{"formula": "GaSb", "case": "(100) film, about 11 Å thick, with As for the outermost Sb", "xc": "DFT-r2SCAN", "theoretical band gap [eV]": 0.0}
{"formula": "Li2TaNbO6", "sg": "R-3, no. 148", "case": "(11-20) surface, 10.4 Å thin film", "xc": "DFT-PBEsol", "remark": "doubtful: the cells may differ in a second way, such as a distortion that only some of them made, so their differences needn't come from the stated change", "electron affinity [eV]": 3.8}
{"formula": "Zn5S4Se", "sg": "Imm2", "case": "(100) surface, 7.7 Å film", "xc": "DFT-r2SCAN", "mean distance to the nearest neighbour [Å]": 2.288, "distance between the film's outermost nuclei [Å]": 6.385, "shortest distance between two atoms [Å]": 2.257}
{"formula": "marcasite iron disulphide", "case": "substitutional rhodium on the iron site (Rh_Fe), 1/8 substitution", "xc": "AM05", "theoretical widest gap near the Fermi level [eV]": 0.698, "theoretical gap between filled and empty levels [eV]": 0.000}
{"formula": "ZnSnO2", "sg": "Cm", "xc": "DFT (LDA)", "remark": "doubtful: it includes the strain energy of another functional's geometry", "formation energy [eV per atom]": -1.5}
{"formula": "cubic dilithium sulfide", "case": "(111) surface, 9.9 Å thin film", "xc": "HSE06@PBE", "theoretical band gap [eV]": 4.4}
{"formula": "CuPt-ordered InGaP2", "sg": "R3m", "case": "(11-20) surface, 4.0 Å film", "xc": "HSE06@PBE", "electron affinity [eV]": 3.4}
{"formula": "WMoS3Se", "sg": "Cm, no. 8", "xc": "PBE+D3(BJ)", "hole mass (harmonic mean over directions) [m_e]": 0.741}
{"formula": "InP (indium monophosphide)", "case": "(110) surface, 6.2 Å thin film", "xc": "DFT-PBEsol", "ionization energy [eV]": 5.2, "lab value": "ionisation energy = 5.68 eV (single crystal, (110) face, photoelectric threshold)"}
{"formula": "SnSi3C4", "sg": "P3m1, no. 156", "case": "neutral tin vacancy (V_Sn), -1.5% biaxial strain in the (0001) plane of the ordered structure, 32-atom supercell, referenced to the pure elements", "xc": "DFT-r2SCAN", "formation energy [eV]": 3.6}
{"formula": "CdTe (cadmium(II) telluride)", "case": "(110) surface, 14.0 Å thin film", "xc": "DFT-PBE", "mean distance to the nearest neighbour [Å]": 2.825, "distance between the film's outermost nuclei [Å]": 12.13, "shortest distance between two atoms [Å]": 2.805}
{"formula": "InGa3Al2P6", "sg": "P3m1, no. 156", "xc": "GFN1-xTB (tight binding)", "bulk modulus [GPa]": 71}
{"formula": "hexagonal-diamond germanium", "case": "(11-20) surface, 8.0 Å film with H-terminated surfaces", "xc": "DFT-HSE06", "theoretical smallest direct gap [eV]": 2.372}
{"formula": "Tl2CdGeTe4", "sg": "I-42m, no. 121", "xc": "DFT-r2SCAN", "theoretical smallest direct gap [eV]": 0.758}
{"formula": "Au2PbP2", "sg": "Cmcm, no. 63", "case": "substitutional silicon on the lead site (Si_Pb), 1/6 substitution", "xc": "DFT-PBEsol", "lattice constant a [Å]": 3.205, "lattice constant b [Å]": 11.34, "lattice constant c [Å]": 11.19, "mean distance from the doped site to its 9 nearest neighbours [Å]": 3.049, "change in volume per atom [%]": -1.361}
{"formula": "InAlPAs", "sg": "R3m", "case": "(11-20) surface, 10.3 Å film", "xc": "PBE+D3(BJ)", "electron affinity [eV]": 4.2}